Simulation summary

Compound	Space group	Functional	Remark	Result
Pb2LaIrO6	R-3	DFT (PBE)	doubtful	N(E) within ~0.2 eV of EF 0.546 states/eV per atom; largest local magnetic moment (spin contribution) 0.761 Bohr magnetons
Ta3V3C2N	P3, no. 143	DFT-LDA	-	N(E) within ~0.2 eV of EF 0.445 states/eV per atom